Relaxed structures from a DFT study of Re on Al's site in Al2SbAs (P-4m2)

They can include metastable forms and reference structures, such as a clean host or a free molecule. Learned potentials proposed many of the starting structures, and made any amorphous part.

A periodic cell (Al23As12ReSb12, charge +4), relaxed in r2SCAN+rVV10 with forces of up to 0.13 eV/Å left:
48
Lattice="-4.1789 -8.3578 -5.9181 4.1789 -8.3578 5.9181 -8.3578 4.1789 5.9181" pbc="T T T"
As -6.207 -6.273 -3.013
Al -2.15 -12.543 -1.62
Al -6.258 -8.437 -1.586
Al -2.102 -8.387 -1.592
Al -6.233 -4.119 -1.596
Al -2.108 -4.128 -1.591
Sb 0.005 -16.61 0.049
Sb -4.177 -12.521 0.029
Sb -4.178 -8.344 -0.009
Sb -8.344 -4.214 -0.029
Sb -4.177 -4.204 0.014
Sb -0.003 -12.654 0.116
Al -8.249 -2.093 1.545
Al -4.171 -10.425 1.606
Al -8.364 -6.291 1.596
Al -4.192 -6.287 1.622
Al -0.024 -6.27 1.599
Al -4.183 -2.117 1.605
Re 0.022 -14.668 1.676
Al -0.01 -10.405 1.658
Al -0.005 -2.145 1.678
As -6.283 -10.422 2.929
As -10.421 -2.061 2.88
As -2.096 -10.433 2.964
As -10.426 -6.275 2.965
As -6.303 -6.274 2.957
As -2.095 -6.289 2.957
As -6.253 -2.091 2.967
As -2.103 -2.117 2.958
Al -6.21 -12.503 4.256
Al -6.247 -8.36 4.28
Al -2.077 -8.353 4.319
Al 2.002 -8.33 4.279
Al -6.275 -4.19 4.29
Al -2.076 -4.219 4.306
Al -6.288 -0.003 4.3
Sb -0.008 -8.38 5.95
Sb -4.193 -8.332 5.906
Sb -8.34 -4.182 5.898
Sb -4.181 -4.172 5.877
Sb -8.359 0.018 5.905
Sb -4.189 0.016 5.867
Al -0.075 -6.272 7.505
Al -4.185 -6.24 7.507
Al -4.179 -2.095 7.489
As -2.123 -6.259 8.893
As -6.25 -6.239 8.879
As -6.249 -2.064 8.863

A periodic cell (Al23As12ReSb12, charge +4, atomic moments summing to 1.7 μB), relaxed in r2SCAN+rVV10 with forces of up to 0.17 eV/Å left:
48
Lattice="-4.1789 -8.3578 -5.9181 4.1789 -8.3578 5.9181 -8.3578 4.1789 5.9181" pbc="T T T"
Sb -4.165 -8.293 -5.851
As -6.263 -6.273 -2.991
Al -2.099 -12.563 -1.621
Al -6.262 -8.423 -1.62
Al -2.068 -8.403 -1.599
Al -6.26 -4.138 -1.615
Al -2.075 -4.125 -1.598
Sb -4.177 -8.348 -0.043
Sb -8.367 -4.214 -0.046
Sb -4.179 -4.205 -0.029
Sb 0.013 -12.59 0.07
Al -4.17 -10.432 1.642
Al -8.365 -6.292 1.626
Al 0.001 -6.269 1.574
Al -8.298 -2.088 1.575
Al -4.181 -2.111 1.645
Al 0.014 -2.115 1.64
Re 0.01 -14.623 1.682
Al 0.004 -10.42 1.655
Al -4.182 -6.289 1.675
As -6.278 -10.436 2.937
As -2.066 -6.274 2.948
As -10.429 -2.091 2.938
As -2.08 -2.117 2.943
As -2.09 -10.431 2.966
As 2.101 -10.409 2.976
As -10.43 -6.294 2.972
As -6.296 -6.284 2.97
As -6.269 -2.103 2.964
Al -6.257 -12.505 4.276
Al -6.252 -8.378 4.296
Al -2.089 -8.344 4.3
Al 2.077 -8.313 4.297
Al -6.299 -4.191 4.309
Al -2.09 -4.197 4.293
Al -6.307 -0.005 4.298
Sb -4.194 0.009 5.847
Sb -0.001 -8.373 5.9
Sb -4.178 -8.332 5.891
Sb -8.356 -4.2 5.909
Sb -4.186 -4.172 5.863
Sb 0.001 -4.161 5.89
Sb -8.359 0.016 5.904
Al -0.07 -6.258 7.524
Al -4.197 -6.241 7.539
Al -4.179 -2.09 7.521
As -2.125 -6.257 8.891
As -6.261 -2.076 8.854

A periodic cell (Al23As12ReSb12, charge +2, atomic moments summing to 1.7 μB), relaxed in r2SCAN+rVV10 with forces of up to 0.17 eV/Å left:
48
Lattice="-4.1789 -8.3578 -5.9181 4.1789 -8.3578 5.9181 -8.3578 4.1789 5.9181" pbc="T T T"
Sb -4.167 -8.295 -5.854
As -6.269 -6.269 -2.992
Al -2.13 -12.567 -1.61
Al -6.263 -8.413 -1.602
Al -2.104 -8.408 -1.577
Al -6.254 -4.136 -1.601
Al -2.109 -4.128 -1.576
Sb -4.188 -12.519 0.001
Sb -4.193 -8.354 -0.006
Sb -8.357 -4.205 -0.01
Sb -4.191 -4.192 0.008
Sb 0.016 -12.592 0.063
Al -8.294 -2.093 1.538
Al -4.179 -10.435 1.585
Al -8.348 -6.291 1.58
Al -4.183 -6.282 1.602
Al -0.006 -6.269 1.592
Al -4.19 -2.103 1.59
Re 0.01 -14.622 1.689
Al 0 -10.421 1.667
Al 0.005 -2.116 1.662
As -6.281 -10.44 2.933
As -2.086 -6.27 2.948
As -10.426 -2.094 2.945
As -2.107 -10.431 2.964
As -10.415 -6.291 2.969
As -6.284 -6.282 2.961
As -6.268 -2.099 2.966
As -2.101 -2.111 2.951
Al -6.225 -12.507 4.278
Al -6.22 -8.377 4.288
Al -2.088 -8.341 4.309
Al 2.044 -8.321 4.308
Al -6.265 -4.192 4.306
Al -2.095 -4.194 4.307
Al -6.27 -0.003 4.302
Sb -0.01 -8.368 5.933
Sb -4.17 -8.339 5.92
Sb -8.349 -4.197 5.901
Sb -4.178 -4.179 5.896
Sb -8.353 0.017 5.9
Sb -4.183 0.007 5.888
Al -0.075 -6.257 7.468
Al -4.183 -6.246 7.494
Al -4.175 -2.089 7.469
As -2.116 -6.257 8.891
As -6.241 -6.241 8.892
As -6.251 -2.083 8.853

A periodic cell (Al23As12ReSb12), relaxed in r2SCAN+rVV10 with forces of up to 0.19 eV/Å left:
48
Lattice="-4.1789 -8.3578 -5.9181 4.1789 -8.3578 5.9181 -8.3578 4.1789 5.9181" pbc="T T T"
Sb -4.168 -8.296 -5.848
As -6.241 -6.252 -2.974
As -2.116 -6.259 -2.958
Al -2.084 -12.536 -1.583
Al -6.272 -8.36 -1.608
Al -2.093 -8.363 -1.591
Al -6.272 -4.15 -1.601
Al -2.093 -4.149 -1.587
Sb -4.182 -12.516 0.005
Sb -0.004 -8.358 0.005
Sb -8.358 -8.343 -0.003
Sb -4.19 -8.344 -0.004
Sb -8.357 -4.163 0.007
Sb -4.186 -4.162 0.002
Sb 0.002 -4.152 0.003
Sb 0.01 -12.571 0.066
Re 0.002 -14.611 1.646
Al -4.184 -10.426 1.594
Al -0.003 -10.433 1.631
Al -8.357 -6.257 1.593
Al -4.183 -6.257 1.592
Al 0.002 -6.253 1.595
Al -8.352 -2.07 1.591
Al -4.185 -2.078 1.596
Al 0.007 -2.079 1.63
As -6.271 -10.428 2.961
As -2.103 -10.421 2.971
As 2.101 -10.42 2.978
As -10.429 -6.272 2.978
As -6.274 -6.258 2.966
As -2.089 -6.251 2.956
As 2.091 -6.254 2.964
As -6.27 -2.077 2.971
As -2.098 -2.088 2.963
Al -6.266 -12.508 4.324
Al -6.264 -8.349 4.325
Al -2.087 -8.333 4.321
Al 2.094 -8.331 4.336
Al -6.272 -4.168 4.326
Al -2.092 -4.168 4.322
Al -6.271 0.017 4.323
Sb -4.171 -8.333 5.922
Sb -0.001 -8.344 5.926
Sb -4.179 -4.162 5.922
Al -4.185 -6.247 7.517
Al -0.019 -6.247 7.509
Al -4.18 -2.072 7.511
As -2.098 -6.244 8.891

A periodic cell (Al23As12ReSb12, atomic moments summing to 1.6 μB), relaxed in r2SCAN+rVV10 with forces of up to 0.23 eV/Å left:
48
Lattice="-4.1789 -8.3578 -5.9181 4.1789 -8.3578 5.9181 -8.3578 4.1789 5.9181" pbc="T T T"
Re -4.171 -6.266 -4.081
As -6.391 -6.278 -3.022
Al -2.071 -12.564 -1.572
Al -6.281 -8.38 -1.637
Al -2.074 -8.372 -1.622
Al -6.277 -4.174 -1.644
Al -2.08 -4.17 -1.619
Sb -4.183 -8.348 -0.043
Sb -8.348 -4.187 -0.02
Sb -4.184 -4.193 -0.037
Sb 0.006 -16.589 0.102
Sb 0.008 -12.657 0.1
Al -0.011 -10.468 1.603
Al -4.194 -10.435 1.561
Al -8.345 -6.272 1.586
Al -4.191 -6.276 1.578
Al -0.002 -6.268 1.583
Al -8.232 -2.091 1.556
Al -4.143 -2.099 1.558
Al 0.034 -2.069 1.6
As -6.271 -10.437 2.943
As -2.115 -10.437 2.939
As -2.095 -6.268 2.937
As -10.309 -2.095 2.915
As -2.07 -2.108 2.934
As 2.074 -10.423 2.981
As -10.414 -6.294 2.975
As -6.272 -6.284 2.971
As -6.195 -2.096 2.959
Al -6.29 -12.497 4.335
Al -6.281 -8.381 4.34
Al -2.093 -8.354 4.295
Al 2.102 -8.327 4.349
Al -6.26 -4.184 4.314
Al -2.093 -4.182 4.3
Al -6.269 -0.003 4.315
Sb -0.017 -8.352 5.909
Sb -4.167 -8.346 5.91
Sb -8.355 -4.193 5.909
Sb -4.175 -4.183 5.913
Sb -0.013 -4.177 5.905
Sb -8.357 0.012 5.911
Sb -4.175 0.001 5.905
Al -4.223 -6.264 7.514
Al -0.141 -6.259 7.494
Al -4.184 -2.09 7.5
As -2.173 -6.25 8.914
As -6.271 -2.087 8.871

A periodic cell (Al23As12ReSb12, charge -2), relaxed in r2SCAN+rVV10 with forces of up to 0.20 eV/Å left:
48
Lattice="-4.1789 -8.3578 -5.9181 4.1789 -8.3578 5.9181 -8.3578 4.1789 5.9181" pbc="T T T"
Re -3.968 -6.282 -4.116
As -6.164 -6.278 -3.058
As -2.091 -10.452 -2.953
Al -2.067 -12.556 -1.602
Al -2.094 -8.382 -1.61
Al -6.272 -8.324 -1.644
Al -6.291 -4.243 -1.64
Al -2.118 -4.19 -1.611
Sb -4.191 -8.374 -0.008
Sb -0.017 -8.414 0.02
Sb -8.371 -4.187 -0.014
Sb -4.201 -4.196 0.001
Sb -0.026 -4.155 0.017
Sb -0.068 -16.553 0.082
Sb -0.054 -12.722 0.086
Al -4.2 -10.469 1.584
Al -0.032 -10.546 1.583
Al -8.368 -6.265 1.598
Al -4.193 -6.288 1.594
Al -0.014 -6.279 1.564
Al -8.249 -2.105 1.581
Al -4.132 -2.096 1.582
Al 0.015 -2.021 1.57
As 2.055 -6.286 2.944
As -6.284 -10.451 2.963
As -2.118 -10.472 2.968
As 2.039 -10.477 2.969
As -6.282 -6.291 2.982
As -2.096 -6.282 2.956
As -10.232 -2.106 3.034
As -6.197 -2.1 2.98
As -2.063 -2.098 2.969
Al -2.092 -8.378 4.319
Al 2.093 -8.372 4.319
Al -6.278 -4.193 4.338
Al -2.079 -4.188 4.324
Al -6.294 0.002 4.339
Al -6.353 -12.529 4.366
Al -6.328 -8.385 4.375
Sb -4.182 -8.368 5.921
Sb -0.005 -8.346 5.925
Sb -4.179 -4.201 5.931
Sb 0.009 -4.219 5.925
Sb -4.176 0.002 5.912
Al -4.23 -6.291 7.542
Al -4.199 -2.094 7.516
Al -0.012 -6.279 7.59
As -2.157 -6.263 8.905

A periodic cell (Al23As12ReSb12, charge -2, atomic moments summing to 1.1 μB), relaxed in r2SCAN+rVV10 with forces of up to 0.20 eV/Å left:
48
Lattice="-4.1789 -8.3578 -5.9181 4.1789 -8.3578 5.9181 -8.3578 4.1789 5.9181" pbc="T T T"
As -6.294 -6.272 -2.971
Al -2.043 -12.54 -1.621
Al -6.274 -8.339 -1.608
Al -2.073 -8.332 -1.619
Al -6.297 -4.199 -1.606
Al -2.084 -4.204 -1.618
Sb -0.019 -16.593 0.038
Sb 0.001 -12.667 0.031
Sb -4.147 -12.555 -0.009
Sb -8.364 -8.35 0.013
Sb 0.004 -8.384 0.01
Sb -4.171 -8.349 -0.01
Sb -8.388 -4.154 -0.002
Sb -4.179 -4.171 -0.017
Sb 0 -4.151 0.009
Al -4.178 -10.451 1.573
Al -0.013 -10.52 1.571
Al -4.179 -6.255 1.584
Al 0 -6.266 1.572
Al -8.361 -6.243 1.592
Al -8.336 -2.085 1.618
Al -4.143 -2.086 1.588
Al 0.02 -2.024 1.58
Re -0.008 -14.626 1.713
As -6.263 -10.447 2.941
As 2.075 -6.28 2.945
As -10.428 -2.091 2.943
As -2.097 -10.458 2.958
As 2.065 -10.477 2.955
As -2.085 -6.267 2.956
As -10.436 -6.249 2.968
As -6.264 -6.249 2.959
As -6.223 -2.085 2.957
As -2.064 -2.085 2.966
Al -6.321 -12.534 4.318
Al -6.303 -8.36 4.312
Al -2.08 -8.368 4.313
Al 2.116 -8.378 4.301
Al -6.263 -4.167 4.322
Al -2.063 -4.175 4.319
Al -6.272 0.003 4.322
Sb -4.184 -8.371 5.895
Sb 0.016 -8.354 5.904
Sb -4.164 -4.185 5.919
Al -4.214 -6.29 7.507
Al -0.033 -6.278 7.533
Al -4.189 -2.086 7.515
As -2.138 -6.278 8.874

A periodic cell (Al23As12ReSb12, charge -1, atomic moments summing to 0.7 μB), relaxed in r2SCAN+rVV10 with forces of up to 0.21 eV/Å left:
48
Lattice="-4.1789 -8.3578 -5.9181 4.1789 -8.3578 5.9181 -8.3578 4.1789 5.9181" pbc="T T T"
As -6.334 -6.253 -3.014
Al -2.061 -12.534 -1.564
Al -6.288 -8.336 -1.632
Al -2.066 -8.341 -1.62
Al -6.298 -4.175 -1.629
Al -2.072 -4.178 -1.619
Sb -4.184 -12.526 0.004
Sb 0 -8.362 0.01
Sb -8.353 -8.344 0.009
Sb -4.182 -8.337 -0.034
Sb -8.354 -4.154 0.011
Sb -4.182 -4.167 -0.034
Sb 0.002 -4.15 0.008
Sb 0 -16.589 0.095
Sb 0.004 -12.63 0.093
Al -0.015 -10.464 1.605
Al -4.196 -10.42 1.577
Al -4.186 -6.253 1.574
Al 0.002 -6.252 1.591
Al -8.351 -6.249 1.598
Al -8.28 -2.071 1.605
Al -4.144 -2.084 1.573
Al 0.029 -2.047 1.599
Re 0.006 -14.608 1.763
As -10.369 -2.082 2.923
As -6.271 -10.422 2.965
As -2.115 -10.424 2.959
As 2.069 -10.425 2.984
As -10.424 -6.271 2.981
As -6.263 -6.257 2.97
As -2.096 -6.25 2.95
As 2.077 -6.258 2.974
As -6.203 -2.078 2.972
As -2.071 -2.085 2.954
Al -2.094 -8.34 4.314
Al -6.263 -4.165 4.329
Al -2.087 -4.162 4.317
Al -6.267 0.018 4.33
Al -6.298 -12.5 4.355
Al -6.291 -8.348 4.353
Al 2.11 -8.339 4.357
Sb -4.172 -8.34 5.923
Sb -0.01 -8.336 5.92
Sb -4.174 -4.166 5.931
Al -4.219 -6.257 7.526
Al -0.088 -6.25 7.527
Al -4.19 -2.073 7.526
As -2.154 -6.24 8.909

A periodic cell (Al23As12ReSb12, charge -1, atomic moments summing to 2.2 μB), relaxed in r2SCAN+rVV10 with forces of up to 0.21 eV/Å left:
48
Lattice="-4.1789 -8.3578 -5.9181 4.1789 -8.3578 5.9181 -8.3578 4.1789 5.9181" pbc="T T T"
Re -4.177 -6.253 -4.102
As -6.363 -6.258 -2.929
Al -2.058 -12.531 -1.613
Al -6.273 -8.34 -1.588
Al -2.077 -8.332 -1.591
Al -6.286 -4.169 -1.59
Al -2.087 -4.166 -1.586
Sb -0.017 -16.553 0.039
Sb -0.001 -12.676 0.031
Sb -4.159 -12.531 -0.009
Sb 0.009 -8.374 0.02
Sb -8.366 -8.338 0.017
Sb -4.173 -8.331 0.001
Sb -4.183 -4.163 0.003
Sb -8.384 -4.149 0.001
Sb 0.005 -4.131 0.023
Al -0.011 -10.516 1.579
Al -4.176 -10.436 1.576
Al -0.004 -6.252 1.581
Al -8.358 -6.235 1.597
Al -4.182 -6.247 1.601
Al -8.303 -2.07 1.603
Al -4.145 -2.068 1.592
Al 0.022 -1.997 1.589
As -6.263 -10.433 2.939
As 2.078 -6.259 2.945
As 2.067 -10.452 2.968
As -2.096 -10.445 2.959
As -2.087 -6.253 2.962
As -10.432 -6.234 2.976
As -6.27 -6.243 2.97
As -10.353 -2.071 2.995
As -6.218 -2.072 2.969
As -2.065 -2.068 2.967
Al -6.311 -12.506 4.319
Al -6.296 -8.355 4.314
Al -2.085 -8.352 4.313
Al 2.106 -8.345 4.308
Al -6.263 -4.158 4.33
Al -2.073 -4.159 4.319
Al -6.274 0.017 4.33
Sb -4.184 -8.35 5.901
Sb 0.007 -8.338 5.91
Sb -4.166 -4.168 5.924
Al -4.219 -6.269 7.512
Al -0.069 -6.256 7.521
Al -4.188 -2.073 7.514
As -2.149 -6.256 8.889

A periodic cell (Al23As12ReSb12, charge +1, atomic moments summing to 0.9 μB), relaxed in r2SCAN+rVV10 with forces of up to 0.20 eV/Å left:
48
Lattice="-4.1789 -8.3578 -5.9181 4.1789 -8.3578 5.9181 -8.3578 4.1789 5.9181" pbc="T T T"
Sb -4.163 -8.285 -5.833
As -6.276 -6.272 -2.983
Al -2.092 -12.563 -1.599
Al -6.264 -8.405 -1.61
Al -2.1 -8.399 -1.588
Al -6.26 -4.144 -1.609
Al -2.103 -4.137 -1.583
Sb -4.18 -12.524 -0.009
Sb -4.19 -8.355 -0.009
Sb -8.362 -4.195 -0.019
Sb -4.191 -4.184 0.002
Sb 0.018 -12.606 0.083
Al -8.313 -2.091 1.549
Al -4.18 -10.44 1.582
Al -0.002 -10.439 1.629
Al -8.352 -6.28 1.58
Al -4.183 -6.277 1.596
Al -0.002 -6.268 1.587
Al -4.182 -2.095 1.587
Al 0.013 -2.099 1.627
Re 0.008 -14.624 1.712
As -6.276 -10.442 2.935
As -2.087 -6.269 2.947
As -2.092 -2.111 2.947
As -2.102 -10.432 2.957
As -10.419 -6.291 2.969
As -6.281 -6.281 2.961
As -10.427 -2.093 2.957
As -6.264 -2.096 2.958
Al -6.261 -12.51 4.292
Al -6.255 -8.377 4.302
Al -2.089 -8.347 4.308
Al 2.086 -8.328 4.319
Al -6.272 -4.187 4.309
Al -2.093 -4.189 4.308
Al -6.274 -0.003 4.305
Sb -0.002 -8.365 5.916
Sb -4.175 -8.343 5.911
Sb -8.358 -4.189 5.905
Sb -4.181 -4.181 5.901
Sb -8.356 0.01 5.904
Sb -4.182 0.004 5.892
Al -4.19 -6.256 7.501
Al -0.058 -6.26 7.477
Al -4.178 -2.089 7.479
As -2.116 -6.258 8.886
As -6.254 -6.245 8.889
As -6.257 -2.085 8.86

A periodic cell (Al23As12ReSb12, charge +1, atomic moments summing to 2.4 μB), relaxed in r2SCAN+rVV10 with forces of up to 0.20 eV/Å left:
48
Lattice="-4.1789 -8.3578 -5.9181 4.1789 -8.3578 5.9181 -8.3578 4.1789 5.9181" pbc="T T T"
Re -4.168 -6.262 -4.126
As -6.385 -6.275 -3.043
Al -2.114 -12.567 -1.579
Al -6.279 -8.38 -1.629
Al -2.076 -8.376 -1.606
Al -6.273 -4.173 -1.636
Al -2.083 -4.165 -1.608
Sb -4.185 -8.348 -0.041
Sb -8.339 -4.198 -0.008
Sb -4.184 -4.202 -0.032
Sb 0.006 -16.621 0.067
Sb 0.011 -12.619 0.062
Al -4.194 -10.432 1.563
Al -0.012 -10.449 1.65
Al -8.342 -6.283 1.588
Al -4.19 -6.281 1.582
Al -0.006 -6.269 1.591
Al -8.215 -2.093 1.55
Al -4.151 -2.106 1.56
Al 0.027 -2.086 1.645
As -6.275 -10.437 2.941
As -2.122 -10.439 2.948
As -2.096 -6.268 2.936
As -10.31 -2.095 2.901
As -2.081 -2.104 2.94
As 2.086 -10.42 2.987
As -10.409 -6.293 2.98
As -6.273 -6.287 2.97
As -6.199 -2.097 2.966
Al -6.248 -12.496 4.321
Al -6.238 -8.38 4.325
Al -2.098 -8.347 4.296
Al 2.059 -8.32 4.342
Al -6.253 -4.189 4.311
Al -2.1 -4.186 4.299
Al -6.265 -0.003 4.315
Sb -0.032 -8.357 5.92
Sb -4.16 -8.344 5.922
Sb -8.343 -4.203 5.907
Sb -4.176 -4.181 5.91
Sb -0.028 -4.174 5.914
Sb -8.353 0.02 5.91
Sb -4.175 0.004 5.902
Al -4.215 -6.253 7.509
Al -0.156 -6.259 7.486
Al -4.182 -2.089 7.49
As -2.172 -6.249 8.918
As -6.265 -2.085 8.867

A periodic cell (Al23As12ReSb12, charge +3, atomic moments summing to 1.2 μB), relaxed in r2SCAN+rVV10 with forces of up to 0.18 eV/Å left:
48
Lattice="-4.1789 -8.3578 -5.9181 4.1789 -8.3578 5.9181 -8.3578 4.1789 5.9181" pbc="T T T"
Sb -4.176 -8.289 -5.85
As -6.275 -6.27 -3.002
Al -2.125 -12.565 -1.61
Al -6.259 -8.425 -1.608
Al -2.1 -8.405 -1.578
Al -6.252 -4.129 -1.604
Al -2.107 -4.128 -1.577
Sb -4.195 -8.356 -0.012
Sb -8.363 -4.211 -0.034
Sb -4.196 -4.199 0.005
Sb -0.007 -4.162 -0.011
Sb 0.005 -12.595 0.075
Al -4.178 -10.437 1.6
Al -8.364 -6.291 1.615
Al -4.188 -6.288 1.621
Al -0.009 -6.271 1.586
Al -8.299 -2.089 1.565
Al -4.19 -2.108 1.604
Re 0.005 -14.619 1.692
Al -0.005 -10.423 1.665
Al 0.002 -2.113 1.655
As -6.278 -10.438 2.934
As -2.087 -6.275 2.942
As -10.431 -2.093 2.947
As -2.101 -2.118 2.946
As -2.109 -10.429 2.963
As 2.1 -10.415 2.981
As -10.431 -6.292 2.976
As -6.291 -6.284 2.967
As -6.269 -2.101 2.964
Al -6.25 -12.503 4.28
Al -6.249 -8.378 4.294
Al -2.083 -8.339 4.305
Al 2.044 -8.316 4.307
Al -6.293 -4.192 4.309
Al -2.09 -4.204 4.299
Al -6.301 -0.005 4.302
Sb -0.014 -8.369 5.932
Sb -4.177 -8.336 5.897
Sb -8.362 -4.202 5.909
Sb -4.185 -4.174 5.873
Sb -0.012 -4.163 5.915
Sb -4.192 0.013 5.859
Al -0.089 -6.258 7.488
Al -4.199 -6.243 7.524
Al -4.18 -2.088 7.503
As -2.129 -6.255 8.895
As -6.262 -2.078 8.856

A periodic cell (Al47As24ReSb24, charge -1, atomic moments summing to 0.6 μB), relaxed in r2SCAN+rVV10:
96
Lattice="0 8.3578 11.8363 8.3578 -12.5367 0 8.3578 12.5367 0" pbc="T T T"
Sb 8.36 -4.197 0.002
Sb 4.177 0.003 -0.001
Sb 8.354 0.001 0.006
Sb 12.532 0.004 0.001
Sb 8.353 4.185 0.001
Sb 12.528 4.172 0
Sb 8.355 8.374 0.001
Sb 8.347 -12.416 0.096
Sb 8.354 -8.482 0.091
Al 8.358 -6.308 1.586
Al 4.184 -2.087 1.589
Al 8.363 -2.099 1.593
Al 12.54 -2.087 1.589
Al 4.247 2.09 1.596
Al 8.363 2.093 1.605
Al 12.484 2.088 1.604
Al 4.179 6.261 1.589
Al 8.358 6.278 1.594
Al 12.537 6.262 1.59
Al 8.356 10.482 1.589
Re 8.373 -10.447 1.762
As 2.155 2.093 2.9
As 14.582 2.091 2.897
As 6.266 -6.258 2.957
As 10.451 -6.259 2.959
As 6.271 -2.089 2.961
As 10.449 -2.089 2.96
As 6.305 2.091 2.973
As 10.419 2.087 2.976
As 6.267 6.267 2.962
As 10.445 6.264 2.962
As 6.264 10.439 2.961
As 10.452 10.437 2.956
Al 6.269 -4.18 4.323
Al 10.446 -4.181 4.323
Al 2.102 0.01 4.286
Al 6.273 -0.001 4.329
Al 10.444 -0.004 4.331
Al 14.602 0.012 4.288
Al 2.1 4.171 4.294
Al 6.268 4.179 4.33
Al 10.443 4.177 4.331
Al 14.607 4.17 4.287
Al 6.266 8.359 4.322
Al 10.448 8.356 4.321
Sb 8.35 -8.358 5.888
Sb 8.357 -4.176 5.924
Sb 4.174 -0.001 5.92
Sb 8.357 -0.009 5.933
Sb 12.535 -0.007 5.927
Sb 4.173 4.179 5.927
Sb 8.354 4.182 5.931
Sb 12.537 4.18 5.922
Sb 4.177 8.359 5.923
Sb 8.356 8.362 5.92
Sb 12.534 8.356 5.922
Sb 8.353 12.545 5.882
Al 8.359 -6.282 7.499
Al 8.362 -2.095 7.533
Al 4.188 2.084 7.517
Al 8.361 2.087 7.52
Al 12.533 2.088 7.514
Al 4.173 6.27 7.521
Al 8.359 6.273 7.517
Al 12.545 6.267 7.521
Al 4.174 10.445 7.523
Al 12.542 10.447 7.515
Al 8.36 10.467 7.494
Al 8.36 14.629 7.481
As 6.267 -2.093 8.887
As 10.452 -2.099 8.891
As 6.277 2.078 8.894
As 10.446 2.086 8.887
As 2.079 6.273 8.883
As 6.268 6.269 8.881
As 10.446 6.271 8.881
As 14.636 6.271 8.884
As 6.275 10.449 8.875
As 10.443 10.451 8.875
As 6.276 14.627 8.867
As 10.441 14.629 8.867
Al 2.085 4.179 10.233
Al 6.27 4.175 10.242
Al 10.447 4.177 10.24
Al 14.629 4.177 10.235
Al 6.266 8.359 10.242
Al 10.446 8.359 10.243
Al 6.265 12.542 10.237
Al 10.445 12.544 10.238
Al 6.295 -0.017 10.272
Al 10.414 -0.011 10.265
Al 2.051 8.362 10.273
Al 14.654 8.361 10.269
Sb 4.174 4.177 11.833
Sb 12.537 4.177 11.834
Sb 4.177 12.532 11.832

A periodic cell (Al47As24ReSb24, charge +2, atomic moments summing to 1.6 μB), relaxed in r2SCAN+rVV10:
96
Lattice="0 8.3578 11.8363 8.3578 -12.5367 0 8.3578 12.5367 0" pbc="T T T"
Sb 4.177 -4.179 0.009
Sb 12.534 -4.18 0.008
Sb 4.183 -0.016 0.009
Sb 8.358 -0.016 0.006
Sb 12.533 -0.016 0.009
Sb 4.183 4.201 0.01
Sb 8.356 4.199 0.013
Sb 12.532 4.201 0.008
Sb 8.358 8.406 0.002
Sb 8.358 -12.423 0.06
Sb 8.359 -8.471 0.056
Al 4.186 -2.102 1.607
Al 8.356 -2.119 1.596
Al 12.526 -2.103 1.606
Al 4.244 2.092 1.558
Al 8.358 2.091 1.588
Al 12.471 2.093 1.556
Al 4.189 6.283 1.611
Al 8.356 6.3 1.607
Al 12.525 6.284 1.61
Re 8.353 -10.445 1.706
Al 8.358 -6.284 1.655
Al 8.357 10.462 1.655
As 2.089 2.091 2.944
As 14.622 2.091 2.946
As 6.258 -6.258 2.968
As 10.457 -6.26 2.97
As 6.271 -2.092 2.96
As 10.44 -2.093 2.959
As 6.278 2.092 2.977
As 10.437 2.094 2.976
As 6.271 6.271 2.968
As 10.441 6.271 2.966
As 6.257 10.436 2.966
As 10.456 10.436 2.97
Al 6.263 -4.166 4.333
Al 10.448 -4.167 4.334
Al 2.077 -0.045 4.343
Al 6.267 -0.007 4.319
Al 10.443 -0.007 4.317
Al 6.271 4.187 4.33
Al 10.44 4.189 4.33
Al 14.633 4.227 4.349
Al 6.271 8.346 4.339
Al 10.442 8.345 4.339
Al 6.281 12.489 4.344
Al 2.084 4.224 4.351
Sb 8.355 -4.181 5.913
Sb 4.181 0.015 5.917
Sb 8.357 0.005 5.908
Sb 12.531 0.017 5.914
Sb 4.186 4.174 5.932
Sb 8.357 4.177 5.927
Sb 12.53 4.17 5.929
Sb 4.179 8.35 5.925
Sb 8.357 8.359 5.93
Sb 12.534 8.352 5.924
Sb 8.359 12.536 5.938
Sb 8.359 16.717 5.939
Al 8.356 -6.253 7.521
Al 8.356 -2.085 7.486
Al 4.172 2.087 7.535
Al 8.356 2.082 7.51
Al 12.542 2.086 7.534
Al 4.174 6.273 7.53
Al 8.357 6.267 7.518
Al 12.54 6.273 7.526
Al 4.207 10.449 7.501
Al 8.357 10.441 7.528
Al 12.509 10.448 7.502
Al 8.356 14.627 7.532
As 10.446 -2.083 8.847
As 6.268 -2.084 8.851
As 6.28 2.082 8.889
As 10.433 2.082 8.887
As 2.073 6.278 8.895
As 6.268 6.255 8.883
As 10.447 6.256 8.881
As 14.637 6.279 8.894
As 6.269 10.448 8.89
As 10.444 10.448 8.889
As 6.27 14.635 8.893
As 10.442 14.633 8.892
Al 6.225 -0.021 10.216
Al 10.491 -0.021 10.214
Al 10.452 4.172 10.249
Al 6.273 8.349 10.234
Al 10.44 8.35 10.234
Al 2.131 8.387 10.215
Al 14.583 8.386 10.216
Al 6.275 12.54 10.241
Al 10.436 12.539 10.241
Al 2.093 4.186 10.254
Al 6.26 4.172 10.252
Al 14.619 4.187 10.255
Sb 8.357 4.127 11.835
